Calculated properties

r²SCAN predicts that BaSiO3 (P212121) has a splitting of the top two valence bands of 0.00 eV. r²SCAN gives W2O11P2 (Pnma) a b-axis hole mass m_h,b of 3.7 m₀, a m*_h,a of 7.8 m₀ and a hole effective mass along c of 37 m₀. r2SCAN+U gives FeCrIrO6 (P-31c) a Bader volume averaged over Fe sites of 7.7 Å3, a Bader volume averaged over Cr sites of 7.1 Å3, a Bader volume averaged over Ir sites of 10.6 Å3 and a Bader volume averaged over O sites of 11.1 Å3. r²SCAN gives SnPd12Sc3 (P4/mmm) a stiffness coefficient c11 of 207 GPa, a stiffness coefficient c12 of 138 GPa, a stiffness coefficient c13 of 139 GPa, a stiffness coefficient c33 of 205 GPa, a stiffness coefficient c44 of 85.7 GPa and a stiffness coefficient c66 of 83.0 GPa.